Q: What does CCSD(T)//ωB97X-D3(BJ) give for the gas-phase electron-impact dissociative ionization ReOF + e⁻ → F⁺ + ReO + 2e⁻ (remark: not checked against measurements; some of this molecule's thresholds have a large triples correction; a ground state's spin is unsure; lacks the spin-orbit correction)?
A: The E_th (thermochemical, 0 K) is 23.13 eV.

Q: What does r²SCAN-D4//ωB97X-D3(BJ) give for the AlH2⁺ + OH⁻ channel in the electron-impact ion-pair dissociation of gas-phase AlH2(OH) (remark: not checked against measurements)?
A: The E_th (thermochemical, 0 K) is 11.01 eV.